Computed values

| crystal | space group | method | m*_DOS (electrons) [m_e] | effective density of states at the conduction band edge at room temperature [cm⁻³] | splitting between the lowest and second-lowest conduction bands [eV] | effective mass (holes) [m_e] | density-of-states mass md* for holes [m_e] | VB effective density of states at room temperature [cm⁻³] |
|---|---|---|---|---|---|---|---|---|
| trigonal Tl2Rh2SnS6 | P-31m | DFT (r2SCAN) | 0.56 | 1.1e+19 | 1.09 | 0.85 | 2.5 | 9.9e+19 |